formula  space group  system  theory  remark  result
aqueous cleavage of the Hf-N bond of Hf(NH2)3-NHHf(NH2)3 (a cluster model of a nitrogen-rich nitride of Hf) by OH⁻  -  with 3 extra water molecules treated explicitly, 1 mol L⁻¹ etchant, via hydrolysis  PBE0-D3(BJ)/SMD//B3LYP-D4  this method missed its lab check; the metal has fewer neighbors than in many solids, so may react far more easily than its film; the metal may hold too few waters; ωB97M-V's barriers on metals are below measured ones; forms with a further bridge, which can be much lower, were left out  largest free energy barrier at 25 °C measured from the reactants or any preceding minimum 45.4 kJ/mol; log10 of the pseudo-first-order Eyring rate constant per bond in s⁻¹ at 25 °C and 1 mol/L etchant 4.8
atomic N adsorbed on GaN(0001), with OH on three in four of the top Ga atoms and H2O on the rest  -  coverage 0.95 per nm², reacted: NOH2 (with H2O from the surface, on Ga)  RPBE-D3//r2SCAN+rVV10  not checked against measurements; the slab has an unscreened polarization field; the surface is metastable, as it has a lower form; other products may be lower  adsorption energy with surface reaction, referenced to the gas-phase molecule (exothermic negative) -2.44 eV
clean (0001) surface of Ru  -  reaction WF5* → WF4* + F* (further dissociation; following WF6 → WF5* + F*; the grafted W is bonded to three Ru of the surface), A = 1.01 nm² per surface cell  r2SCAN+rVV10  -  TS bond length of the W–F bond that is cleaved 2.70 angstrom; lower limit of the transition-state imaginary frequency 118 cm⁻¹
AsH3 adsorbed on Si(100)-(2×1), with one NH2 and one H on each dimer, and every NH2 on the same side of the row  -  coverage 0.85 per nm², intact  ωB97M-V//r2SCAN+rVV10  not checked against measurements  binding energy to the surface (negative if bound) -0.23 eV
substitutionally Pb-doped Σ5 (310)[001] symmetric tilt GB in fcc Cu  -  GB coverage: 1 Pb/(0.20 nm²), loading: tension along the GB normal, T: 0 K, lateral lattice: fixed, bicrystal: 40 sites, min. width: 3.6 Å, GB spacing: 12 Å  RPBE  not checked against measurements  relative difference in ideal tensile strength (segregated minus clean boundary) -29.7 %
methylated a-SiO2 representing SiOCH, with surface densities of 2.8 nm⁻² for Si-CH3 and 1.4 nm⁻² for OH  -  reaction OH* + Si(OH)(OtBu)3 → C12H27O4Si* + H2O (Si(OH)(OtBu)3 = tris(tert-butoxy)(hydroxy)silane), surface cell area 1.45 nm², p = 10 Pa  transition-state theory on rev-vdW-DF2//r2SCAN+rVV10  this method missed its lab check on sticking probabilities; one patch of a glass that a learned potential made; the slab may have a lower form; with estimated vibrations  log10 k_fwd (k_fwd in s⁻¹, adsorbed reactant) at 250 °C -1.4
bare monoclinic ZrO2(-111)  -  ligand transfer O* + NbCl5 → O-NbCl4* + Cl*, which hands Cl to a top Zr atom (originally bonded to 6 O), 1.33 nm² cell  r2SCAN+rVV10  -  bond distance of the new Cl–Zr bond in the final state 2.42 angstrom; bond distance of the new Nb–O bond in the final state 1.82 angstrom
orthorhombic IrSi (iridium monosilicide)  #62  Ir_Si-V_Si pair  DFT-r2SCAN  this method missed its lab check on diffusion in compounds; the perfect crystal would probably distort at 0 K; a lower path may exist; the crystal distorts easily, so it may depend on the cell  migration energy along a 1.66 eV; migration barrier along the a axis relative to the lowest metastable state on the path 1.63 eV; migration energy along the c axis 1.66 eV; c-direction migration barrier E_m (reference: lowest metastable intermediate on the path) 1.63 eV
cubic BN (boron nitride)  #216  four-layer hexagonal inclusion on (111), upper and lower faces combined  HSE06 on r2SCAN geometries  not checked against measurements  fault energy per unit area 436 mJ/m²
reaction W((CH3)3CN)2(N(CH3)2)2* → W((CH3)3CN)2(N(CH3)2)* + N(CH3)2* on W(110)  -  -  rev-vdW-DF2  -  W-N bond length in the transition state (breaking bond) 3.57 angstrom; modulus of the imaginary harmonic frequency of the transition structure on a rigid slab 122 cm⁻¹; net atomic Bader charges summed over the adsorbate in the transition state -1.33 e; ZPE(TS) − ZPE(reactant state) -0.06 eV
2H-WS2 (P63/mmc) with Ta on 3.12% of the W sites (5.7×10²⁰ cm⁻³)  -  bulk layered crystal, periodic array of neutral dopants, at the undoped r2SCAN+rVV10 lattice, no spin-orbit coupling  TASK on r2SCAN+rVV10 geometries  not checked against measurements  doping-induced valence band edge shift (aligned at the host cores) 0.074 eV; unfolded spectral weight of the valence band maximum 97 %; projection of the VBM state onto Ta 2.8 %; E_C(doped) − E_C(undoped) with the host cores aligned 0.027 eV; remaining spectral weight at the bottom of the conduction band 97 %; fraction of the conduction band edge state on tantalum 0.4 %
w-aluminum nitride  -  germanium–oxygen complex (GeAl–ON), charge state 0  DFT-r2SCAN  -  average net Bader charge of 2 aluminum atoms at a distance of 2.2 Å from the defect centre 2.42 e; Al Bader charge (one atom, 2.3 Å from the defect center) 2.43 e; N Bader charge (one atom, 2.7 Å from the defect center) -2.19 e; N Bader charge (one atom, 2.8 Å from the defect center) -2.19 e; partial charge q from Bader analysis of one N atom 2.9 Å away from the defect center, the lower in signed value of 2 types there -2.41 e; q_Bader(N) for one atom 2.9 Å from the defect center (higher of 2 distinct values at this distance) -2.21 e
non-crystalline InGaZnO4  -  O atom (bonded to 1 In, 1 Ga and 1 Zn; 3.05 Å from the defect) at interstitial H (charge -1; as H on metal; nearest metals Zn at 1.6 Å, Zn at 1.7 Å, Ga at 2.5 Å, Ga at 2.8 Å and In at 3.5 Å)  DFT-r2SCAN  not checked against measurements; a learned potential made the glass; usually not the lowest form at this charge; includes a lasting rearrangement of the glass; without the cell's charged background, about 0.2 eV higher per unit of positive charge; with the core hole its sign may differ  initial-state chemical shift of the O 1s binding energy from its mean in the defect-free film -0.63 eV; initial-state oxygen 1s core-electron binding energy minus that of the same atom without the defect -0.35 eV
H-passivated Ge(100)-2×1 surface made up of H–Ge–Ge–H dimers  -  loss peak (mostly the Ge-H stretch of GeH bonded to three Ge) in the infrared difference spectrum (after less before, reacting groups only, field normal to the surface, 20 cm-1 line width) of the step Ge-H* + Hf(NEtMe)4 → Ge-Hf(NEtMe)3* + HNEtMe, in-plane cell area of 1.3 nm²  r2SCAN+rVV10  the product may have lower forms  harmonic normal-mode frequency 2067 cm⁻¹
orthorhombic TiSi2 (titanium disilicide)  #70  B replacing Si at a stacking fault with (001) fault plane, 1/4[110] shift, indexed in the cell with c > a > b  DFT-r2SCAN  not checked against measurements  E_seg at the site nearest the fault plane, negative for binding 0.105 eV; segregation energy at the lowest-energy site near the fault (negative = bound) 0.030 eV
gaseous GeEt⁻  -  triplet, anion of: ethylgermanium  ωB97X-D3(BJ)  -  zero-point vibrational energy (ZPVE) 1.730 eV; lowest harmonic vibrational frequency 216 cm⁻¹; harmonic wavenumber of the highest-frequency mode 3094 cm⁻¹
amorphous Si3N4 with 4.3 NH2 and 4.3 NH per nm²  -  reaction N-H* + WCl5 → N-WCl4* + HCl at a full inhibitor layer of acetic acid (bound by AcOH + NH2* → C2H3O2* + NH3; 4.3 per nm²), 1.16 nm² cell  r2SCAN+rVV10  one patch of a glass that a learned potential made; the slab has a lower form  transition-state Bader charge of the reacting N atom -1.92 e; transition-state Bader charge of the reacting H atom 0.43 e; transition-state Bader charge of the reacting W atom 2.32 e; transition-state Bader charge of the reacting Cl atom -0.44 e
amorphous SiO_x network with stoichiometry x = 1.75 (represented by Si40O70)  -  reaction Si-O + NH3 → Si-NH2 + H-O of one molecule with one Si-O bond, representative scissile bond of 1.61 Å, attacked Si center 4-fold coordinated by O, departing O 2-fold by Si with a bond angle of 142°  r2SCAN+rVV10  not checked against measurements; the glass is a bond-switching model; other bonds change too  energy of the pre-reaction complex relative to the gas-phase molecule and the bare glass -0.53 eV
HfZrO4  Pc  C on O's site next to a vacancy of O, polar orthorhombic phase, Hf and Zr in alternate (001) planes, charge -1, spin 1/2, on the O site with 1 Hf and 2 Zr at a mean 2.11 Å and the O site with 2 Hf and 2 Zr at a mean 2.19 Å, about C1 symmetry, nucleus: O with 2 Zr at 2.06 to 2.13 Å and 1 Hf at 2.14 Å, 2.13 Å from the atom with the most spin  r2SCAN on HSE06 geometries  this charge is never the stable one  ¹⁷O nuclear quadrupole coupling e²Qq/h 1.04 MHz; N↑ − N↓ in the atom's Voronoi cell 0.042 electrons
gas-phase SH⁺ formation via e⁻ + B(SH)3 → B(SH)2 + SH⁺ + 2e⁻  -  -  ωB97M-V//ωB97X-D3(BJ)  not checked against measurements  thermochemical threshold at 0 K 14.74 eV
gaseous Hf(tBu)Cl3  -  name: (tert-butyl)trichlorohafnium  ωB97M-V without VV10//ωB97X-D3(BJ)  not checked against measurements  mean static electronic polarizability ⟨α⟩ 19.5 Å³
the gas-phase dissociative ionization e⁻ + C2H5F → CH2F + CH3⁺ + 2 e⁻  -  parent molecule: fluoroethane  ωB97M-V//ωB97X-D3(BJ)  -  thermochemical threshold at 0 K 13.68 eV
gas-phase EI fragmentation GaH2(NiPr2) + e⁻ → [GaH(NiPr2)]⁺ + H + 2e⁻  -  -  r2SCAN-D4//ωB97X-D3(BJ)  not checked against measurements  thermochemical threshold at 0 K 9.25 eV
amorphous Al2O3 surface with an OH density of 7.2 nm⁻²  -  reaction [CH3O3S]* + Mo(CO)6 → [CH3O3S]Mo(CO)5* + CO at a full inhibitor layer of methanesulfonic acid (bound by MeSO3H + OH* → CH3SO3* + H2O; 3.6 per nm²), less one molecule per cell,, A = 1.11 nm² per cell  rev-vdW-DF2//r2SCAN+rVV10  not checked against measurements; one patch of a glass that a learned potential made; the slab has a lower form  ΔE‡ relative to the separated reactants 0.90 eV; activation energy from the adsorbed state 1.41 eV; E(adsorbed products) − E(separated reactants) 0.44 eV; overall energy change of reaction from isolated reactants to isolated products 0.44 eV
amorphous InGaZnO_x (In/Ga/Zn molar ratio 4/2/3)  -  In atom (bonded to 5 O and 1 H; to 5 O without the defect; 1.93 Å from the defect) at interstitial H (charge -1; as H on metal; nearest metals In at 1.9 Å, In at 1.9 Å, Ga at 2.8 Å, Ga at 2.9 Å and In at 3.2 Å)  DFT-r2SCAN  not checked against measurements; a learned potential made the glass; usually not the lowest form at this charge; without the cell's charged background, about 0.2 eV higher per unit of positive charge; with the core hole its sign may differ  initial-state chemical shift of the In 1s binding energy from its mean in the defect-free film -0.26 eV; initial-state indium 1s core-electron binding energy minus that of the same atom without the defect -0.18 eV
the reaction MoBr4* → MoBr3* + Br* on Mo/Si-terminated tetragonal MoSi2(110)  -  -  rev-vdW-DF2  -  Mo-Br bond length in the transition state (breaking bond) 3.72 angstrom; modulus of the imaginary harmonic frequency of the transition structure on a rigid slab 24 cm⁻¹; net atomic Bader charges summed over the adsorbate in the transition state -1.19 e; ZPE(TS) − ZPE(reactant state) -0.02 eV
gas-phase reaction e + NCO → CO + N⁺ + 2e  -  parent molecule: the neutral radical of the isocyanato ligand  CCSD(T)//ωB97X-D3(BJ)  not checked against measurements  thermochemical threshold at 0 K 16.74 eV
H3PO4-aided aqueous reaction of water with the SiO2 model cluster Si(OH)F2-OSi(OH)3 that breaks the Si–O bond  -  3 additional explicit H₂O, etchant at 1 mol L⁻¹, associative reaction path  r2SCAN-D4/SMD//B3LYP-D4  this method missed its lab check  G_rel of the reactant complex (RC) at 25 °C, with the infinitely separated reactants set to zero -7.3 kJ/mol; ΔG_TS1 relative to the sum of the isolated reactants (Si–O bond making, T = 25 °C) 23.6 kJ/mol; G_rel of the 1st intermediate (adduct, T = 25 °C, referenced to separated reactants) 8.3 kJ/mol; ΔG‡(TS2, H transfer) measured from the separated reactants at 25 °C 15.4 kJ/mol; Gibbs free energy of the second intermediate (adduct) relative to the separated reactants at 25 °C 12.7 kJ/mol; ΔG(INT3, adduct) vs. separated reactants at 25 °C 36.6 kJ/mol
amorphous InGaZnO_x (In/Ga/Zn molar ratio 5/1/6)  -  O atom (bonded to 3 Zn; 2.62 Å from the defect) at an O vacancy holding one H (charge +1; as H on metal; the missing O was bonded to 2 In and 2 Zn; nearest metals Zn at 2.0 Å, In at 2.2 Å, Zn at 2.2 Å, In at 2.3 Å and Ga at 3.7 Å)  DFT-r2SCAN  such values missed their lab check; a learned potential made the glass  ¹⁷O quadrupolar coupling constant C_Q -3.18 MHz; asymmetry parameter of the nuclear quadrupole interaction 0.72
In in place of one Si atom 4.1 Å below the Si-terminated NbSi2(10-12) surface  -  -  rev-vdW-DF2  -  vertical offset of In above the highest atoms of the clean substrate -4.05 angstrom; off-site relaxation distance of indium 0.10 angstrom; shortest d(In–Si) 2.67 angstrom; shortest d(In–Nb) 2.75 angstrom; net Bader charge of In -0.02 e; maximal displacement magnitude among host atoms 0.24 angstrom
gas-phase reaction HfI4 + H2S → HfI3(SH) + HI  -  -  PBE0-D3(BJ)  not checked against measurements  reaction enthalpy at 298 K 50.0 kJ/mol; reaction entropy at 298 K and 1 bar 25 J/(mol K)
B2H6 adsorbed on hydroxylated monoclinic HfO2(-111) with 2.3 × 10¹⁴ terminal and 2.3 × 10¹⁴ bridging OH per cm²  -  molecularly adsorbed at 0.76 per nm²  r2SCAN+rVV10  not checked against measurements; at best metastable, as a reacted form is lower in r2SCAN+rVV10  binding energy to the surface (negative if bound) -0.56 eV